{"formula": "Mg2Sc3ZrON5", "sg": "Pm", "xc": "AFQMC on cohesion (against r²SCAN)", "ΔE_coh (AFQMC − DFT) [eV atom⁻¹]": -0.01}
{"formula": "RuV2O5", "sg": "R-3m", "xc": "r²SCAN+U", "maximum on-site magnetic moment [μ_B]": 1.47, "saturation magnetization [T]": 0.00, "magnitude of the spin polarisation P at the Fermi energy [%]": 0.00, "lowest energy among non-FM spin configurations, referenced to FM [meV per magnetic atom]": -9}
{"formula": "Au2MoS4", "sg": "P-1", "xc": "r²SCAN+rVV10", "density [g cm⁻³]": 7.11, "energy relative to competing phases [meV/atom]": 46, "E_coh per atom [eV atom⁻¹]": 4.14}
{"formula": "cesium oxide", "sg": "Fm-3m", "xc": "DFT-r2SCAN", "rutile-phase energy relative to the reference structure [meV/atom]": 7}